Simulation summary

According to PBEsol ΔSCF on HSE06 geometries, a Si atom (bonded to 1 O at 1.64 Å, 1 F at 1.66 Å and 2 Si at 2.33 Å; bonded to the added F; 1.3 Å into the Si from the interface) at a regular Si-Si bond with added F (charge +1; 1.2 Å into the Si from the interface) in a stack of N-incorporated SiO₂ on Si(001) (remark: atoms' shifts narrowly missed their lab check; one small model of the interface; the frozen core made Si's shifts 12% too large in test molecules) has a Si 2p binding energy minus its mean over interior atoms of the silicon without the defect of 2.40 eV, an initial-state (IS) core-level shift ΔE_IS of Si 2p, with the mean binding energy inside the defect-free silicon taken as zero of 1.77 eV and a total minus initial-state Si 2p binding energy shift, both relative to the interior average of the defect-free Si of 0.63 eV.

According to r2SCAN ΔSCF on HSE06 geometries, a Si atom (bonded to 4 C at 1.89 Å; 3.6 Å from the defect's centre; 5.7 Å into the 4H-SiC from the interface at the Si face (0001) of 4H-SiC) at interstitial H (charge -1; 2.5 Å into the 4H-SiC from the interface at the Si face (0001) of 4H-SiC) in a stack of SiO₂ on the (0001) and (000-1) surfaces of 4H-SiC (remark: atoms' shifts narrowly missed their lab check; one small model of the interface; the frozen core made Si's shifts 12% too large in test molecules) has a Si 2p XPS chemical shift from the mean binding energy in the defect-free 4H-SiC interior of -0.36 eV.

According to HSE06 ΔSCF on r2SCAN geometries, a pair made of nitrogen at the carbon position and arsenic at the silicon position in 4H-silicon carbide [#186] (4H polytype, charge 0, on the Si site with 4 C at 1.88 to 1.89 Å and the C site with 4 Si at 1.88 to 1.90 Å, atom: Si with 1 N at 1.77 Å and 3 C at 1.86 to 1.90 Å, 1.8 Å from the defect) (remark: such values missed their lab check; the frozen core may make Si's shifts 10 to 20% too large) has a Si 2p binding energy shift with respect to the corresponding site in the pristine bulk of 0.31 eV and a ΔE_B(Si 2p) relative to the perfect-crystal Si site average of 0.29 eV.

At the HSE06 ΔSCF on r2SCAN geometries level, a pair made of tin at a substitutional site and nitrogen at a substitutional site in diamond cubic silicon [#227] (charge +1, atom: Si with 1 N at 1.96 Å and 3 Si at 2.39 to 2.42 Å, 2.0 Å from the defect) (remark: such values missed their lab check; one k-point can split like atoms by about 0.3 eV; the frozen core may make Si's shifts 10 to 20% too large) shows a Si 2p core-level shift relative to the perfect crystal of 1.46 eV.

At the r2SCAN ΔSCF on HSE06 geometries level, a Si atom (bonded to 4 O at 1.58 to 1.64 Å; 5.3 Å into the amorphous SiO2 from the interface) in a stack of amorphous ZrO2 on amorphous SiO2 (remark: atoms' shifts narrowly missed their lab check; one small model of the interface; the frozen core made Si's shifts 12% too large in test molecules) shows a Si 2p BE shift (reference: mean peak position inside the amorphous SiO₂ film) of 0.00 eV.

At the HSE06 ΔSCF on r2SCAN geometries level, antisite nitrogen on the silicon sublattice in β-silicon nitride (charge -1, atom: Si with 4 N at 1.63 to 1.78 Å, 2.9 Å from the defect) (remark: such values missed their lab check; the frozen core may make Si's shifts 10 to 20% too large) shows a Si 2p core-level shift relative to the perfect crystal of -1.54 eV.

At the r2SCAN ΔSCF on HSE06 geometries level, a Si atom (bonded to 2 N at 1.75 to 1.80 Å and 2 Si at 2.31 to 2.47 Å; 1.2 Å into the Si from the interface) in a stack of Si3N4 on Si(001) (remark: atoms' shifts narrowly missed their lab check; one small model of the interface; the frozen core made Si's shifts 12% too large in test molecules) shows a Si 2p binding energy shift relative to the average inside the Si layer of 1.45 eV.

At the r2SCAN ΔSCF on HSE06 geometries level, a Si atom (bonded to 3 O at 1.58 to 1.59 Å and 1 F at 1.67 Å; bonded to the added F; 3.5 Å into the amorphous SiO2 from the interface) at an O vacancy with added F (charge +1; 1.8 Å into the amorphous SiO2 from the interface) in a stack of SiO2 on Si0.75Ge0.25(001) strained to Si (remark: atoms' shifts narrowly missed their lab check; one small model of the interface; the alloy is an ordered stand-in; the frozen core made Si's shifts 12% too large in test molecules; includes this model's interface dipole) shows a Si 2p binding energy shift referenced to the average in the interior of defect-free Si₀.₇₅Ge₀.₂₅ of 5.52 eV.

According to PBEsol ΔSCF on HSE06 geometries, a Si atom (bonded to 3 N at 1.69 to 1.79 Å and 1 Si at 2.53 Å; 1.8 Å from the defect's centre; 6.7 Å into the amorphous Si3N4 from the interface) at an N vacancy (charge -1; 5.8 Å into the amorphous Si3N4 from the interface) in a stack of SiO₂ over Si₃N₄ (remark: atoms' shifts narrowly missed their lab check; one small model of the interface; the frozen core made Si's shifts 12% too large in test molecules) has a change in the same atom's Si 2p binding energy on introducing the defect of -1.35 eV, a Si 2p core-level shift in the initial-state approximation, with respect to the same atom in the absence of the defect of -1.00 eV and a final-state (screening) contribution to the Si 2p binding energy shift relative to the same atom in the defect-free structure of -0.35 eV.

At the HSE06 ΔSCF level, the mean line of the regular Si atoms inside the amorphous SiO2 in a stack of SiO₂/strained-Si₀.₅Ge₀.₅(001) (in-plane lattice constant of Si) (remark: one small model of the interface; the alloy is an ordered stand-in; the frozen core made Si's shifts 12% too large in test molecules; includes this model's interface dipole) shows a silicon 2p binding energy minus its average over the interior of the Si₀.₅Ge₀.₅ of 4.20 eV.

At the HSE06 ΔSCF on r2SCAN geometries level, iridium at the silicon position in zinc-blende Si₀.₅Ge₀.₅ (an ordered alloy, charge +1, atom: Si with 4 Ge at 2.40 to 2.42 Å, 3.9 Å from the defect) (remark: such values missed their lab check; one k-point can split like atoms by about 0.3 eV; the frozen core may make Si's shifts 10 to 20% too large) shows a Si 2p core-level shift relative to the perfect crystal of 0.20 eV.

According to HSE06 ΔSCF, a Si atom (bonded to 4 O at 1.58 to 1.66 Å; 2.6 Å into the amorphous SiO2 from the SiO2/HfO2 interface nearest the channel's upper face) in a stack of HfO2/SiO2 on Si(001) (model 2) (remark: atoms' shifts narrowly missed their lab check; one small model of the interface; the frozen core made Si's shifts 12% too large in test molecules; includes this model's interface dipole) has a Si 2p binding energy shift relative to the average inside the Si layer of 3.72 eV.

According to HSE06 ΔSCF, a Si atom (bonded to 3 O at 1.58 to 1.62 Å and 1 N at 1.76 Å; 0.7 Å into the amorphous Al2SiO5 from the interface at the N face (000-1) of GaN) in a stack of (0001) GaN capped with Al₂SiO₅ (remark: atoms' shifts narrowly missed their lab check; one small model of the interface; the frozen core made Si's shifts 12% too large in test molecules) has a Si 2p BE shift (reference: mean peak position inside the amorphous Al₂SiO₅ film) of -0.46 eV.

At the r2SCAN ΔSCF on HSE06 geometries level, a Si atom (bonded to 2 P at 2.30 Å and 2 Si at 2.33 Å; at the interface) in a stack of pseudomorphic GaP on Si(001) (remark: atoms' shifts narrowly missed their lab check; one small model of the interface; the frozen core made Si's shifts 12% too large in test molecules) shows a Si 2p binding energy shift relative to the average inside the Si layer of 0.95 eV.

According to PBEsol ΔSCF on HSE06 geometries, a Si atom (bonded to 1 O at 1.61 Å and 3 Si at 2.35 to 2.40 Å; 0.5 Å into the Si from the interface) in a stack of HfO₂/Si(001) (remark: atoms' shifts narrowly missed their lab check; one small model of the interface; the frozen core made Si's shifts 12% too large in test molecules) has a Si 2p binding energy shift relative to the average inside the Si layer of 0.61 eV, an initial-state Si 2p CLS (vs. Si interior average) of 0.32 eV and a screening contribution to the Si 2p binding energy shift relative to the average in the interior of the Si layer of 0.29 eV.

At the r2SCAN ΔSCF on HSE06 geometries level, a Si atom (bonded to 3 O at 1.73 to 1.74 Å; 1.8 Å from the defect's centre; 3.2 Å into the amorphous SiO2 from the interface) at an O vacancy (charge -2; 3.1 Å into the amorphous SiO2 from the interface) in a stack of amorphous SiO₂ capped with amorphous HfO₂ (remark: atoms' shifts narrowly missed their lab check; one small model of the interface; the frozen core made Si's shifts 12% too large in test molecules; not converged with the cell's size) shows a change in the same atom's Si 2p binding energy on introducing the defect of -4.18 eV.